| formula | symmetry | system | method | remark | surface energy [J/m2] | experiment |
|---|---|---|---|---|---|---|
| ordered Cd0.5Hg0.5S | Pca21, No. 29 | (100) surface, d_slab = 10.8 Å | r2SCAN+D3(BJ) | doubtful: it includes the strain energy of another functional's geometry | 0.4 | - |
| HfBaO2 | R3m, No. 160 | (11-20) surface, d_slab = 5.5 Å | LDA | - | 0.5 | - |
| TaLi2SbO6 | R-3, No. 148 | (11-20) surface, d_slab = 10.4 Å | MACE-MPA-0 (machine-learned potential) | - | 1.1 | - |
| NiPt | R-3m | (11-20) surface, 5.4 Å film | MEAM (force field) | - | 2.1 | - |
| IrCuAl2 | P63mc | (10-10) surface, 7.2 Å film | PET-OMat-S (machine-learned potential) | - | 1.8 | - |
| Ti2SiGe | P-6m2 | (010) surface, 5.2 Å film | optB88-vdW | doubtful: it includes the strain energy of another functional's geometry | 1.9 | - |
| ordered LiGaSe1.5S0.5 | Cm, No. 8 | (010) surface, d_slab = 5.9 Å | PBE+D3 | doubtful: it includes the strain energy of another functional's geometry | 0.4 | - |
| NiCoCaAs2 | I-4m2, No. 119 | (100) surface, d_slab = 6.0 Å | MACE-MPA-0 (machine-learned potential) | - | 1.0 | - |
| Ti2SiTe6 | C2/m, No. 12 | (010) surface, d_slab = 7.3 Å | PET-OMat-S (machine-learned potential) | - | 0.3 | - |
| YTeF | P4/nmm | (100) surface, 8.1 Å film | GGA-PBE | - | 0.3 | - |
| sodium | Pm-3n, No. 223 | (001) surface, d_slab = 10.8 Å | PW91 | doubtful: it includes the strain energy of another functional's geometry | 0.2 | Na (bcc, Im-3m): mean surface energy = 0.273 J/m² (polycrystal, ultrasonic measurement) |
| Al7Ni | P-6m2, No. 187 | (11-20) surface, d_slab = 7.1 Å | GGA-PBE | doubtful: it includes the strain energy of another functional's geometry | 1.0 | - |
| ordered GaP0.5Sb0.5 | Pmn21, No. 31 | (100) surface, d_slab = 8.3 Å | GGA-PBEsol | doubtful: it includes the strain energy of another functional's geometry | 0.5 | - |
| ordered Mg0.5Zn0.5O | Cmmm, No. 65 | (010) surface, d_slab = 11.8 Å | GGA-PBE | - | 3.0 | - |
| ordered Ga0.6Al0.4P0.8As0.2 | Cm, No. 8 | (010) surface, d_slab = 5.8 Å | r²SCAN | doubtful: it includes the strain energy of another functional's geometry | 1.0 | - |
| beta-germanium nitride | - | (0001) surface, d_slab = 4.6 Å | SCAN | doubtful: it includes the strain energy of another functional's geometry | 2.3 | - |
| MgO | Fm-3m | (110) surface, 22.3 Å film | PBE+D3(BJ) | doubtful: it includes the strain energy of another functional's geometry | 2.8 | MgO (Fm-3m): mean surface energy = 1 J/m² (298 K) |
| GaPd2 | Pnma, No. 62 | (001) surface, d_slab = 15.6 Å | PET-OMAD-S (machine-learned potential) | - | 1.6 | - |
| wurtzite AlN | P63mc | (11-20) surface, 9.3 Å film | MEAM (force field) | - | 1.8 | - |
| HgTe | I-4m2 | (100) surface, 8.8 Å film | LDA | doubtful: it includes the strain energy of another functional's geometry | 0.3 | - |
| HfO2 | Pbca | (001) surface, 15.1 Å film | MS2 | doubtful: it includes the strain energy of another functional's geometry | 1.9 | - |
| ordered In0.4Ga0.6As | R3m, No. 160 | (11-20) surface, d_slab = 8.4 Å | SevenNet-l3i5 (machine-learned potential) | - | 0.4 | - |
| silica | Pna21, No. 33 | (010) surface, d_slab = 14.2 Å | MACE-MPA-0 (machine-learned potential) | - | 1.9 | SiO2 (phase not stated): mean surface energy = 0.307 J/m² (silica) |
| AlY2ScO6 | P-6m2, No. 187 | (11-20) surface, d_slab = 7.1 Å | MACE-MPA-0 (machine-learned potential) | - | 0.9 | - |